defect chalcopyrite mercury thiogallate, uniaxial strain ε = +2% along [001] by DFT (PBEsol) => a-axis lattice constant 5.469 Å, unit-cell parameter c 10.44 Å, density ρ 4.982 g/cm^3, mean nearest-neighbour (NN) spacing 2.324 Å, minimum first-shell distance around Ga 2.288 Å, maximum distance from Ga to its first-shell neighbors 2.292 Å; vs experiment: unstrained HgGa2S4 (I-4): a = 5.49 Å; unstrained HgGa2S4 (defect chalcopyrite, I-4): density = 5 g/cm³
monoclinic ordered CoNiGe$_{0.5}$Si$_{1.5}$ (space group #6) by DFT (PBEsol) => a-axis lattice constant 5.226 Å, cell parameter along the b axis 3.160 Å, unit-cell parameter c 5.776 Å, density ρ 6.826 g/cm^3, mean nearest-neighbour (NN) spacing 2.269 Å, conventional unit-cell parameter β 90.07 °
hexagonal cesium platinide (space group #194) by DFT (PBEsol) (remark: doubtful) => a-axis lattice constant 5.660 Å, mean nearest-neighbour (NN) spacing 3.441 Å
orthorhombic TiNbMo$_2$ (space group #44) by DFT (PBE) => a-axis lattice constant 3.192 Å, cell parameter along the b axis 4.474 Å, unit-cell parameter c 9.208 Å, density ρ 8.402 g/cm^3, mean nearest-neighbour (NN) spacing 2.720 Å, minimum first-shell distance around Ti 2.750 Å